Task: estimate the DFT (PBEsol) result for a (1 0 0)-oriented intermetallic Ti3In surface [I4/mmm] (6.0 Å film).
Answer: specific surface energy 1.90 J/m^2